Calculated properties

Formula, Space group, System, Functional, Remark, Result
monoclinic perovskite BiScO₃, -, -, "G₀W₀@r2SCAN, with spin-orbit coupling where it matters, averaged at 300 K, over all directions", -, average effective mass of holes in one-shot GW 3.27 mₑ
ZrTi₃N, "Pm3̄m, #221", -, DFT-r2SCAN, -, width of the spectral range with hyperbolic behavior 0.00 eV; CIELAB chroma C*ab 4; L* 78; CIE a* 1; b* -3; lowest of the three principal plasma energies 4.08 eV
NdPt₂B, "P6₂22, #180", -, anisotropic Eliashberg theory in r2SCAN, -, anisotropic Eliashberg Tc (r2SCAN) 0.0 K
K₂SrMgSb₂, "Pmc2₁, #26", -, r2SCAN+rVV10, -, magnetic moment per atom 0.00 μ_B/atom
K2AuSb, Cmcm, -, Boltzmann equation in r2SCAN, -, "average frequency-normalised phonon linewidth at 300 K (Boltzmann transport, r2SCAN) 8.25 %"
Ba₂NiRuO₆, "P6₃/mmc, #194", -, "Meep, on r2SCAN", -, contrast for dense lines and spaces on the mask 99.8 %; mask-induced best-focus difference between two pitches 10.9 nm
Ca₃MoO₆, "P2₁/c, #14", -, r2SCANh, without LO-TO splitting, highest optical phonon frequency at Γ 799 1/cm
ordered Sr₀.₇₅Ca₀.₂₅O, "Cmmm, #65", "temperature: 300, grain: 20", "Boltzmann equation in PET-MAD, on a structure that the potential relaxed and DFT didn't", -, direction-averaged κL for 20 nm grains at 300 K from the phonon BTE with an MLIP 2.78 W/m·K